compound & symmetry & case & theory & remark & volume per atom [A^3/atom] \\
\hline
ZnNi$_{2}$Sc$_{2}$ & No. 71 & - & DFT-r2SCAN & - & 15.7 \\
C15b SnCu$_{4}$Mg & - & uniaxial [001] strain of -1.5% & MACE-MPA-0 (machine-learned potential) & - & 14.8 \\
SrCaPd2Al4Si2 & C2 & -2.4% biaxial strain in the (100) plane & DFT-PBEsol & - & 18.3 \\
Zr$_{2}$Cu$_{4}$Te$_{5}$S & No. 8 & ε$_{biax}$ = +3% in the (001) plane & PET-OMAD-S (machine-learned potential) & - & 24.3 \\
Pb$_{3}$HgSe$_{2}$Te$_{2}$ & No. 160 & - & DFT-PBEsol & - & 29.3 \\
CoAuMnGe & No. 216 & - & DFT (LDA) & - & 13.5 \\
Cu$_{4}$PbSrO$_{6}$ & No. 12 & uniaxial [100] strain of -3% & GAM & - & 14.4 \\
Nb$_{2}$Ti$_{3}$C$_{4}$ & No. 12 & - & DFT-PBEsol & - & 11.4 \\
Cu2Te & Cmcm & - & rVV10 & - & 20.3 \\
GaAl$_{2}$InP$_{3}$As & No. 6 & - & DFT-r2SCAN & - & 22.2 \\
CoTa & No. 221 & - & MS2 & not the ground state & 14.3 \\
Ti$_{2}$Sb & No. 62 & - & MS0 & - & 18.6 \\